First-principles data

[DFT (r2SCAN)] Zr3Ti3NiSb2 [P31m], Ag substituting for Ti, 1 in 9: ΔE_sub = 0.7 eV
[PET-MAD-S 1.6 (machine-learned potential)] monoclinic ordered Ge0.25Si0.75 [Pm], phosphorus-on-germanium substitution (P_Ge) (next to 4 Si), 1 out of 8: ΔE_sub = 0.0 eV
[r²SCAN-L] triclinic Bi2Sb2STe5 [P-1], hafnium-on-antimony substitution (Hf_Sb), 1 out of 6 (remark: doubtful: it includes the strain energy of another functional's geometry): ΔE_sub = -2.6 eV
[SevenNet-0 (machine-learned potential)] rhombohedral ScAl2CNO [R-3m], chlorine-on-oxygen substitution (Cl_O), 1 out of 8: ΔE_sub = 4.1 eV
[r²SCAN-L] monoclinic Cd7HgS7Se [Cm], gallium-on-cadmium substitution (Ga_Cd) (site 4 of 5), 1 out of 14 (remark: doubtful: it includes the strain energy of another functional's geometry): ΔE_sub = 0.8 eV
[PET-OMat-S (machine-learned potential)] tetragonal LaZn2Al2 [I4/mmm], germanium-on-aluminum substitution (Ge_Al), 1 out of 10: ΔE_sub = 0.0 eV
[DFT (PBEsol)] fergusonite gadolinium niobate, carbon-on-oxygen substitution (C_O) (3-fold site), 1 out of 16 (remark: doubtful: a label or description may not fit the structure that was computed): ΔE_sub = 8.9 eV
[MACE-MPA-0 (machine-learned potential)] cubic Au7Zn [Fm-3m], indium-on-zinc substitution (In_Zn), 1 out of 4: ΔE_sub = -0.1 eV
[hybrid DFT (HSE06)] monoclinic Ba2TiOF6 [Cc], bromine-on-fluorine substitution (Br_F) (site 2 of 6), 1 out of 24 (remark: doubtful: it includes the strain energy of another functional's geometry): ΔE_sub = 3.6 eV
[DFT (PBEsol)] orthorhombic Zr5Si3 [Fmmm], tungsten-on-zirconium substitution (W_Zr) (14-fold site), 1 out of 20: ΔE_sub = 0.5 eV
[BEEF-vdW] cubic Ir3In7 [Im-3m], copper-on-iridium substitution (Cu_Ir), 1 out of 12 (remark: doubtful: the k-mesh, or the interpolation on it, may be too coarse): ΔE_sub = 0.0 eV
[mBEEF] monoclinic PdNb2S6 [C2/m], tellurium-on-sulfur substitution (Te_S) (site 2 of 3), 1 out of 18 (remark: doubtful: it includes the strain energy of another functional's geometry): ΔE_sub = 0.7 eV
[DFT (LDA)] hexagonal InGaO3 [P63/mmc], Rh substituting for In, 1 in 6 (remark: doubtful: it includes the strain energy of another functional's geometry): ΔE_sub = 2.4 eV
[MACE-MPA-0 (machine-learned potential)] cubic Ti3AuC [Pm-3m], silicon-on-carbon substitution (Si_C), 1 out of 8: ΔE_sub = 3.2 eV
[r²SCAN+rVV10] trigonal W2S2SeTe [P3m1], iodine-on-tellurium substitution (I_Te) (site 2 of 2), 1 out of 6 (remark: doubtful): ΔE_sub = 0.8 eV
[DFT (r2SCAN)] tetragonal Ti3O4 [I4/mmm], sulfur-on-oxygen substitution (S_O) (4-fold site), 1 out of 20: ΔE_sub = 4.2 eV
[r²SCAN+rVV10] tetragonal CaRhSi [P4/nmm], arsenic-on-silicon substitution (As_Si), 1 out of 8: ΔE_sub = -0.2 eV
[MACE-MPA-0+D3(BJ) (machine-learned potential)] anorpiment (arsenic trisulfide), antimony-on-arsenic substitution (Sb_As) (site 1 of 4), 1 out of 16: ΔE_sub = -0.2 eV
[hybrid DFT (HSE06)] monoclinic LiSb3O8 [P21/c], zinc-on-lithium substitution (Zn_Li), 1 out of 4 (remark: doubtful: it includes the strain energy of another functional's geometry): ΔE_sub = 1.9 eV
[r²SCAN+D3(BJ)] A15 niobium-tin [Pm-3n], tungsten-on-tin substitution (W_Sn), 1 out of 8: ΔE_sub = 0.4 eV
[hybrid DFT (HSE06)] tetragonal YScZn6 [P4/mmm], gallium-on-zinc substitution (Ga_Zn) (next to 8 Zn), 1 out of 24: ΔE_sub = 0.1 eV
[DFT (r2SCAN)] Ga7P3As3Sb [R3m], Al substituting for Ga (site 5 of 7), 1 in 21: ΔE_sub = -0.4 eV
[MACE-MPA-0 (machine-learned potential)] hexagonal Ti4AuC2As [P-6m2], copper-on-gold substitution (Cu_Au), 1 out of 4: ΔE_sub = 0.9 eV
[DFT (r2SCAN)] Sb4Te3 [R-3m], Br substituting for Te (3-fold site), 1 in 12: ΔE_sub = 0.0 eV
[DFT (r2SCAN)] tetragonal Pt3Se4 [I41/amd], antimony-on-platinum substitution (Sb_Pt) (6-fold site), 1 out of 12 (remark: doubtful: it includes the strain energy of another functional's geometry): ΔE_sub = 1.2 eV
[SevenNet-l3i5 (machine-learned potential)] tetragonal V3B2 [P4/mbm], cadmium-on-vanadium substitution (Cd_V) (12-fold site), 1 out of 18: ΔE_sub = 3.1 eV
[hybrid DFT (HSE06)] rhombohedral Ca4Ag2ZnGa [R-3m], lithium-on-silver substitution (Li_Ag), 1 out of 8: ΔE_sub = 0.4 eV
[DFT (r2SCAN)] rock-salt barium oxide, arsenic-on-oxygen substitution (As_O), 1 out of 16: ΔE_sub = 5.8 eV
[MACE-MPA-0 (machine-learned potential)] Ta2Nb3Ru5 [P2/m], Ti substituting for Ta, 1 in 6: ΔE_sub = -0.8 eV
[DFT (r2SCAN)] orthorhombic ordered Mg0.25Cd0.75Te [Amm2], copper-on-cadmium substitution (Cu_Cd) (site 1 of 2), 1 out of 12: ΔE_sub = 1.6 eV
[optB88-vdW] paraelectric antimony sulfoiodide, mercury-on-antimony substitution (Hg_Sb), 1 out of 8 (remark: doubtful: it includes the strain energy of another functional's geometry): ΔE_sub = 1.9 eV
[DFT (r2SCAN)] monoclinic Sr2Bi3 [C2/m], tin-on-bismuth substitution (Sn_Bi) (9-fold site), 1 out of 15: ΔE_sub = 0.5 eV